Computed values

reaction WBr5(g) + SiH2Cl2(g) → W(SiHCl2)Br4(g) + HBr(g)
functional: ωB97X-D3(BJ)
remark: an atom bridges the metal and another atom in the product
W-Si distance (new bond in the first product): 2.49 Å
W-Si Mayer bond order (new bond in the first product): 0.84
Hirshfeld charge on the W in the first product: 0.27 e